Calculated properties

Within harmonic transition-state theory on rev-vdW-DF2, the reaction SiH3N(CH3)2* → N(CH3)2* + SiH3* on Ni/Si-terminated NiSi(111) precovered with 1.7 CH2CHCH2 per nm² (1.16 nm² cell) (remark: this method missed its lab check on clean surfaces' barriers; may be too fast, as any rise to the separated fragments isn't counted) is found to have a log₁₀ of the reaction probability per gas-surface collision at 300 °C, without blocking by the layer of -0.2. Within transition-state theory on r2SCAN+rVV10, the reaction Mg-O + NH3 → Mg-NH2 + H-O of one molecule with one Mg-O bond in amorphous phase of MgSiO3 (at one typical 1.96 Å bond of the attacked MgO4 unit, leaving-group O attached to 1 Si and 3 Mg, its other bonds at 90°, 95° and 156° to this one) (remark: not checked against measurements; a learned potential made the glass; other bonds change too; may be several orders of magnitude too high; the search is unsure in glasses with a metal; the attacked bond doesn't fully break; no tunnelling or back reaction) is found to have a log10 rate coefficient (s⁻¹, molecule already at the bond, 25 °C) of -8.6 and a log10(r/s⁻¹) for the per-bond rate r at 25 °C and an equilibrium gas pressure of 1 bar of -31.3. A C atom (bonded to 1 H at 1.09 Å and 3 Si at 1.84 to 1.95 Å; bonded to the added H; 0.8 Å into the 4H-SiC from the interface at the C face (000-1) of 4H-SiC) at interstitial H (charge -1; 0.2 Å into the amorphous SiO2 from the interface at the C face (000-1) of 4H-SiC) in a stack of nitrided SiO2 on the (0001) and (000-1) faces of 4H-SiC was studied in PBEsol ΔSCF on HSE06 geometries (remark: atoms' shifts narrowly missed their lab check; one small model of the interface; atoms move off their sites), where its C 1s core-level shift relative to the mean binding energy inside defect-free 4H-SiC equals -0.18 eV, its C 1s ΔBE (initial-state part, ref. mean BE inside 4H-SiC without the defect) equals -0.56 eV and its core-hole screening component of the carbon 1s XPS shift from the mean peak position inside the 4H-SiC without the defect equals 0.38 eV. Within ωB97M-V//ωB97X-D3(BJ), the O-transfer channel of the gas-phase RhH(PF3)3 + N2O reaction leading to RhH(O)(PF3)3 + N2 (remark: this method missed its lab check on activation energies; a far lower saddle may exist) is found to have an enthalpy of the transition state at 298 K relative to the separated reactants for step 1 of 2 on the triplet pathway of 186.2 kJ/mol. the reaction SiH2I2* → SiH2I* + I* on Ni-terminated δ-Ni2Si(100) (axes b < a < c) precovered with 5.7 Cl per nm² (1.05 nm² cell) was studied in harmonic transition-state theory on optB88-vdW//rev-vdW-DF2 (remark: the same calculation in rev-vdW-DF2 missed its lab check on clean surfaces' barriers; an adsorbed state may be short-lived; it may split as it lands), where its decadic logarithm of the forward rate coefficient in s⁻¹ at 200 °C equals 8.0, its decadic logarithm of the forward rate coefficient in s⁻¹ at 300 °C equals 8.7 and its decadic logarithm of the forward rate coefficient in s⁻¹ at 400 °C equals 9.2. a single Pb adatom on the Cu(110) surface was studied in RPBE (remark: the same calculation in r2SCAN+rVV10 missed its lab check on metal adatoms), where its E_b of the adatom relative to the free atom (negative = bound) equals -3.150 eV. Within PBEsol ΔSCF on r2SCAN+rVV10 geometries, a Si atom (bonded to H and 3 C) of intact adsorbed SiHMe3 on bare anatase TiO2(101) (coverage 0.86 per nm²) (remark: its lab check passed, but had no case like this) is found to have a Si 2p3/2 binding energy (referenced to the vacuum level of the adsorbate-free surface, calibrated to one measured line) of 105.78 eV. Within r2SCAN on HSE06 geometries, a complex of Mn on the Ga site and In on the Ga site in wurtzite GaN [P63mc] (charge -1, spin 5/2, about Cs symmetry, nucleus: Ga with 4 N at 1.89 to 1.96 Å, 3.24 Å from the atom with the most spin, mean of 2 alike) (remark: the isotropic part lacks core polarization; in a test radical the isotropic part was over 25% off the all-electron value) is found to have a gallium-69 contact hyperfine constant of 12.6 MHz and an anisotropic part (A∥ − a_iso)/2 of the ⁶⁹Ga hyperfine interaction of 0.58 MHz. Within r2SCAN, an O atom (bonded to 3 In and 1 Ga; 3.82 Å from the defect) at interstitial H (charge +1; as a hydroxyl; nearest metals In at 2.5 Å, In at 2.7 Å, In at 2.7 Å, In at 2.8 Å and In at 2.9 Å) in In-Ga-O in the amorphous phase (In:Ga at. ratio 2:1) (remark: such values missed their lab check; a learned potential made the glass) is found to have a NQCC C_Q for ¹⁷O of -3.42 MHz and an EFG tensor asymmetry of 0.71. A complex of N on the O site and Cu on the Zn site in wurtzite OZn [P63mc] (ground-state configuration in each charge state) was studied in r2SCAN (remark: one charge would lose its carrier to a band; not checked against measurements), where its (2+/0) thermodynamic transition level above the valence band edge equals -0.38 eV, its shift per unit pressure of the (+2/0) defect level measured from the valence band edge, E_T − E_V equals -59 meV/GPa and its pressure coefficient of the (+2/0) transition level relative to the conduction band, as depth below the CBM equals 69 meV/GPa. An O atom (bonded to 2 Ga; to 3 Ga without the defect; 3.04 Å from the defect) at interstitial H (charge +1; as a hydroxyl; nearest metals Ga at 2.3 Å, Ga at 2.5 Å, Ga at 2.5 Å, Ga at 2.7 Å and Ga at 3.2 Å) in amorphous In-Ga oxide (In:Ga = 1:5) was studied in HSE06 on r2SCAN geometries (remark: such values missed their lab check; a learned potential made the glass), where its NQCC C_Q for ¹⁷O equals -5.90 MHz. the reaction CH* → C* + H* on Al-terminated γ-TiAl(110) precovered with 15.3 Al per nm² (A = 1.37 nm²) was studied in optB88-vdW//rev-vdW-DF2 (remark: the same calculation in rev-vdW-DF2 missed its lab check on clean surfaces' barriers), where its activation barrier relative to the adsorbed reactant equals 1.55 eV, its E_a of the reverse step, with the products adsorbed apart as the reference equals 1.79 eV and its E_TS(covered) − E_TS(clean), both relative to the gas phase equals 0.70 eV. Within RPBE on r2SCAN geometries, Pt_{i} migration in Pd2Si [P-62m] (remark: not checked against measurements; the whole cell distorts, so it may depend on the cell's size) is found to have a barrier to long-range 3D migration of 1.45 eV, a formation energy of the highest transition state for Pt migration, referenced to bulk Pt of 1.56 eV and an interstitial migration energy E_m along a path that never takes a substitutional site of 2.06 eV. Within rev-vdW-DF2, *CHCCH2O → *CHCCHO + *H over Co(0001) is found to have a breaking C-H bond distance at the TS of 1.41 Å, an imaginary frequency of the transition state (magnitude, rigid slab) of 731 cm⁻¹, a net adsorbate charge at the transition state from Bader analysis of -1.17 e and a zero-point energy correction to the forward activation energy of -0.15 eV. Within DLPNO-CCSD(T)/CBS//B3LYP-D4 plus ωB97M-V/SMD solvation with no outer waters, the displacement of 3 H2O from [Sn(C2H9N2)(OH)(H2O)3]²⁺(aq) by C2H8N2(aq) to form [Sn(C2H8N2)(C2H9N2)(OH)]²⁺(aq) (ligand, in any protonation state: ethylenediamine) (remark: the same calculation in ωB97M-V/SMD missed its lab check; the method's mean absolute error on like measurements is 9.5 log units) is found to have a log10 of the complex formation constant at 25 °C of 12.6. Within r2SCAN+rVV10 with HSE06 band edges, Bi on the Ga site in cubic GaSb (remark: an unsure finite-size correction; spin-orbit coupling matters here, and is left out; a charge may not be stable) is found to have a (2+/+) thermodynamic transition level above the valence band edge of 0.04 eV and a (2+/+) thermodynamic transition level below the conduction band edge of 0.83 eV. Within r2SCAN+rVV10 on r2SCAN geometries, one impact of a neutral 25 eV Kr atom on molybdenum (110) with 0.5 monolayer of adsorbed oxygen in threefold hollow sites, forming a (2×1) superstructure (perpendicular incidence, target point 0.1 Å from the highest Mo, line 1.77 Å from O lying 1.1 Å above the top and 1.78 Å from O lying 1.1 Å above the top, substrate at 0 K) (remark: not checked against measurements; one trajectory, not a mean) is found to have an E(relaxed slab) + E(departed species at rest) − E(initial slab) − E(free projectile) of 0.43 eV. a lone indium adatom on otherwise adsorbate-free β-Si3N4(0001) was studied in r2SCAN+rVV10 (remark: this method missed its lab check on metal adatoms; the adatom is metastable, as it's lower once it enters or rearranges the surface; the surface is metastable, as it has a lower form), where its E_b of the adatom relative to the free atom (negative = bound) equals -3.097 eV. an O vacancy with added 2 H near the interface of SiO2 on Si(001) (model 2) (1.4 Å into the amorphous SiO2 from interface 1) was studied in HSE06 (remark: one site in one model), where its total spin magnetic moment (q = 0) equals 0.00 μB. Within HSE06 on r2SCAN+rVV10 geometries, zinc blende GaN with Li on 12.5% of the cation sites and Si on 25% of the cation sites (stress-free, one quasi-random Ga30Si12Li6N48 cell) (remark: this method missed its lab check) is found to have a calculated VBM–CBM gap (counting any defect levels) of 2.2 eV. The recoil ejection of HfF from the surface of hydroxylated monoclinic HfO2(001), with 7.6 bridging OH per nm², then modified (added HF: 0.9 per nm²) (single trajectory, 18.02 eV kick to the whole HfF group along the outward normal (6 Hf-O surface bonds, Hf 1.90 Å below the topmost atom), 1.06 nm² cell at 0 K, fragment taken as the kicked atoms with the ligands they carried, less any lost on the way) was studied in r2SCAN molecular dynamics (remark: may be off, as the trajectory didn't conserve energy well), where its surface-ward force on the departing fragment at 276.21 fs equals 0.66 eV/Å. A complex of Sr on the Zr site and C on the O site in monoclinic O2Zr (charge +2, at a 3-fold site of O, C1 symmetry, local vibrational mode: the 3rd highest of 3) was studied in RPBE at r2SCAN's lattice (remark: its lab check passed, but had no case like this; the structure may be metastable in r2SCAN), where its harmonic wavenumber equals 833 cm⁻¹. A Zn atom (neighbours O at 1.85, 1.88, 2.13 and 2.25 Å; nearest metal Ga at 3.03 Å; 2.21 Å from the defect) at an O vacancy (charge +2; the missing O was bonded to 2 Ga and 2 Zn; nearest metals Ga at 2.1 Å, Zn at 2.2 Å, Zn at 2.5 Å, Ga at 2.6 Å and Ga at 3.4 Å) in a-InGaZnO (In:Ga:Zn = 1:2:1) was studied in r2SCAN (remark: not checked against measurements; a learned potential made the glass; without the cell's charged background, about 0.2 eV higher per unit of positive charge; with the core hole its sign may differ), where its Zn 1s binding energy shift in the initial-state approximation, relative to the Zn mean in the pristine film equals 0.96 eV and its initial-state Zn 1s core-level binding energy shift relative to the same atom in the defect-free structure equals 1.02 eV. InN [P63mc] (hexagonal wurtzite, shear plane (0001), shear direction [1-100], cell otherwise free to deform) was studied in PBEsol (remark: not checked against measurements), where its shear strain (engineering) at peak stress equals 35 %. A surface F atom (bonded to Si, and to Zr of the adsorbate; level with the adsorbate-free surface's top heavy atom) beside reacted ZrCp(NMe2)3 (split into C9H17FN2Zr (with F from the slab, on F) and C2H6N (on Si)) on Si(100)-(2×1) with two F atoms per dimer, one at each end (surface concentration Γ = 0.85 nm⁻²) was studied in r2SCAN+rVV10 (remark: other products may be lower), where its internuclear distance of the fluorine-silicon bond equals 1.63 Å and its F–Zr bond length to the adsorbate equals 2.66 Å. An ordered monolayer of the phosphonic acid C12H24F3O3P (R-PO(OH)2 → RPO3H* + ½ H2, R = 12,12,12-trifluorododecyl) on clean Au(111) single-crystal surface (4.58 molecules/nm², 1 per cell) was studied in r2SCAN+rVV10 on rev-vdW-DF2 geometries (remark: this kind of calculation missed its lab check; such changes were mostly too negative; without the herringbone reconstruction), where its work function shift relative to the uncoated surface equals 0.48 eV. Within PBEsol, Co35Al65 in the amorphous state (rapid quench from the liquid, moments initialised ferromagnetically) (remark: a learned potential made the glass) is found to have a mean magnitude of the local magnetic moments of 0.00 μB and a largest local magnetic moment magnitude of 0.14 μB. O3 on the 2×1 Ge(100) surface, each dimer half SH- and half H-terminated, with the SH ends all on one side of the row (0.78 intact molecules per nm²) was studied in rev-vdW-DF2//r2SCAN+rVV10 (remark: not checked against measurements; at best metastable, as a reacted form is lower in r2SCAN+rVV10; a bond of the surface opens), where its adsorption energy E_ads (negative = exothermic) equals -1.22 eV. Within HSE06 ΔSCF, an O atom (bonded to 2 Al at 1.76 to 1.86 Å and 1 Ga at 1.83 Å; 3.3 Å from the defect's centre; 0.1 Å into the amorphous Al2O3 from the interface) at an O vacancy with added NH (charge 0; 0.6 Å into the amorphous Al2O3 from the interface) in a stack of amorphous InGa3Zn2O8 with an amorphous Al2O3 overlayer (remark: atoms' shifts narrowly missed their lab check; one small model of the interface; includes a wider rearrangement of the stack) is found to have a ΔE_B(O 1s) relative to the same atom in the defect-free system of 0.48 eV. An O atom (bonded to 2 Ga and 1 Zn; 3.20 Å from the defect) at interstitial H (charge -1; as a hydroxyl; nearest metals Zn at 2.5 Å, Ga at 2.5 Å, Zn at 2.5 Å, Ga at 2.6 Å and Ga at 3.0 Å) in Ga-Zn-O in the amorphous phase (Ga:Zn at. ratio 1:1) was studied in r2SCAN (remark: not checked against measurements; a learned potential made the glass; metals trap two of the electrons; includes a lasting rearrangement of the glass; without the cell's charged background, about 0.2 eV higher per unit of positive charge; with the core hole its sign may differ), where its O 1s binding energy shift in the initial-state approximation, relative to the O mean in the pristine film equals 0.06 eV and its initial-state O 1s core-level binding energy shift relative to the same atom in the defect-free structure equals 0.17 eV. Within r2SCAN, a Ga atom (bonded to 4 O; 3.60 Å from the defect) at an O vacancy holding two H (charge 0; as two H on metals; the missing O was bonded to 2 In, 1 Ga and 1 Zn; nearest metals In at 2.0 Å, Ga at 2.3 Å, Zn at 2.6 Å, In at 2.6 Å and Zn at 3.5 Å) in a-InGaZnO4 (low density, 4.75 g/cc) (remark: not checked against measurements; a learned potential made the glass; includes a lasting rearrangement of the glass; with the core hole its sign may differ) is found to have a Ga 1s binding energy shift in the initial-state approximation, relative to the Ga mean in the pristine film of -0.03 eV and an initial-state Ga 1s core-level binding energy shift relative to the same atom in the defect-free structure of -0.22 eV. Within binary-encounter-Bethe (BEB) theory on G0W0 levels//ωB97X-D3(BJ), gaseous ReO2Cl3 (name: trichlorodioxorhenium) (remark: not checked against measurements) is found to have a ⟨σ_ion v⟩ for Maxwellian electrons at kT_e = 2 eV of 2.4e-16 m³/s, a ⟨σ_ion v⟩ for Maxwellian electrons at kT_e = 3 eV of 2.5e-15 m³/s, a ⟨σ_ion v⟩ for Maxwellian electrons at kT_e = 5 eV of 1.9e-14 m³/s and a ⟨σ_ion v⟩ for Maxwellian electrons at kT_e = 10 eV of 1.1e-13 m³/s.